glassy InGaZnO4, O atom (bonded to 2 Ga and 1 Zn at 1.79 to 1.96 Å), defect-free, melt-quenched sample 1; LAK on r2SCAN geometries (remark: such values missed their lab check; a learned potential made the glass); C_Q (e²qQ/h) of ¹⁷O 4.47 MHz